Calculated properties

## HfAl4C4 in P-3m1, temperature: 300
Boltzmann equation in PET-MAD, on a structure that the potential relaxed and DFT didn't results
mean width of the phonons, as a share of their frequency, at 300 K by the Boltzmann equation in a learned potential: 0.79 %
share of the lattice thermal conductivity that is tunnelling between modes at 300 K by the Boltzmann equation in a learned potential: 0.76 %
share of the heat-carrying phonons' scattering that is by four-phonon collisions at 300 K by the Boltzmann equation in a learned potential: 2.8 %
free path beyond which half of the heat is carried at 300 K by the Boltzmann equation in a learned potential: 42.4 nm